Calculated properties

Crystal	Symmetry	Theory	Result
SnSTe	P-3m1	PBE+D3(BJ)	crystallographic density Dx 5.762 g cm⁻³; average nearest-neighbor distance 2.773 Å; a 3.846 Å; lattice parameter c 12.53 Å; average distance from the Sn site to its 6 nearest neighbors 2.960 Å
AgNi	P-6m2	LDA	crystallographic density Dx 10.55 g cm⁻³; average nearest-neighbor distance 2.640 Å; a 2.653 Å; lattice parameter c 4.302 Å; average distance from the Ni site to its 12 nearest neighbors 2.646 Å